Calculated properties

2H-NbSe2
functional: r²SCAN+rVV10
mean imaginary part of the interband dielectric function from 800 to 2500 nm: 3.9

Bi2Cu2O4Se2Sr (I4/mmm)
functional: r²SCAN+rVV10
absolute value of eQV_zz/h at the bismuth nucleus: 259 MHz
highest-frequency Bi NQR line: 43.1 MHz
V_zz at the Cu nucleus: 3.42 ×10²¹ V/m²
EFG asymmetry parameter η at the Cu site: 0.00
absolute value of eQV_zz/h at the copper nucleus: 18.2 MHz
highest-frequency Cu NQR line: 9.08 MHz

Ca6MnN5 (P63/mcm)
functional: r2SCAN
K/μ: 1.99
longitudinal sound velocity v_L: 6.85 km s⁻¹
transverse wave speed c_T: 3.76 km s⁻¹
mean sound velocity v_m: 4.19 km s⁻¹
Debye temperature T_D: 485 K
lower limit of lattice thermal conductivity: 1.2 W/(m K)

C10H9N (P21/c)
functional: r²SCAN+rVV10
shortest C–H distance: 1.08 Å
shortest C–N distance: 1.31 Å
NN C–C separation: 1.37 Å

CoMo4V5 (P4/mmm)
functional: r2SCAN
spectral extent of optical hyperbolicity: 0.00 eV
mean imaginary part of the interband dielectric function from 800 to 2500 nm: 54

O2ScY (R-3m)
functional: r2SCAN
stiffness matrix element C11: 181 GPa
stiffness matrix element C12: 68.7 GPa
stiffness matrix element C13: 91.4 GPa
stiffness matrix element C33: 276 GPa
stiffness matrix element C44: 55.3 GPa
stiffness matrix element C14: -12.6 GPa

CCuO5Rb5 (Pmm2)
functional: r2SCAN
bandgap (r2SCAN, SOC not included): 1.06 eV

CsK2BO3 (Pmmn)
functional: HSE06
theoretical energy gap: 4.45 eV